Formula & Symmetry & Case & Method & Calculated electronic band gap [eV] \\
\hline
ordered Zr0.5Ti0.5Se1.5Te0.5 & Cm & -1% (100) biaxial strain & rev-vdW-DF2 & 0.00 \\
Hf2SnSSe5 & P3m1 & +2% biaxial strain in the (0001) plane, other dimensions held & r2SCAN0 & 2.10 \\
Mn2GeBr6 & P-31m & P-31m order with 33% unlike pairs & revM06 & 5.22 \\
Ga3AlN3P & Imm2 & 42% unlike-species pairs, Cm ordering & DFT-HSE06 & 0.30 \\
FeRhPd2 & P4/mmm & on the lattice of FeRhNi2 & DFT-HSE06 & 0.00 \\
ordered AuN2Te0.5Se0.5 & P-1 & 67% unlike-species pairs, P-1 ordering & r2SCAN+D3(BJ) & 1.23 \\
MgLaLuO4 & Aem2 & pressure: 2 GPa & DFT-r2SCAN & 4.42 \\
Ca8BiAsTe4Br2 & C222 & - & vdW-DF-cx & 0.90 \\